First-principles data

According to DFT-r2SCAN, MgZnSe2 (P3m1) has a powder d of 7.27 pm/V, a largest d with pump and harmonic polarised alike of 10.6 pm/V and a Miller ratio of 0.095 pm/V.